Calculated properties

We ran r2SCAN+rVV10 on Ga2Er15Si14 (Pmma, #51) and found that its K_0 is 100 GPa.